{"compound": "Bi3ScSe6", "space_group": "#148", "method": "HSE06", "μ_n along the channel [cm² V⁻¹ s⁻¹]": 12.3, "Fröhlich scattering rate of electrons in the channel [per ps]": 128.0}